Computed values

HSE06 hybrid DFT run on Si vacancy near the interface of SiO2 on 4H-SiC(11-20), 2.2 Å past interface 2 into 4H-SiC, position bonded to 4 carbon atoms (remark: one site in one model; a metastable level; the defect moves or rebonds away from this site; includes a wider rearrangement of the stack; this method missed its lab check) finished: optical charge-transition level from charge +1 to 0, relative to the 4H-SiC VBM = 2.98 eV, Franck-Condon shift in the final state of the +1 → 0 charge transition = 0.47 eV, optical charge-transition level from charge 0 to +1, relative to the 4H-SiC VBM = 1.73 eV, Franck-Condon shift in the final state of the 0 → +1 charge transition = 0.78 eV, configuration coordinate displacement ΔQ for the +1/0 transition = 1.3 amu^½ Å